{"compound": "AgH2OCl", "space_group": "No. 63", "method": "PBEsol", "formation energy [eV per atom]": -0.8}
{"compound": "Ta2O5", "space_group": "No. 65", "system": "-2.4% uniaxial strain parallel to [001]", "method": "PET-OMat-S+D3(BJ) (machine-learned potential)", "strain energy [meV/atom]": 18.59, "σ (uniaxial, tension positive) [GPa]": -17.86}
{"compound": "Au2S3", "space_group": "Fdd2", "method": "HSE06@PBE", "remark": "doubtful: the step to a band edge, which was taken from another method's bands, may not hold here", "calculated VBM–CBM gap [eV]": 0.9}
{"compound": "Li8VO6", "space_group": "No. 148", "method": "LDA", "remark": "doubtful", "density of states N(E) averaged over approximately EF ± 0.4 eV [states/eV per atom]": 0.241, "DOS spin polarization near EF [%]": 99.10}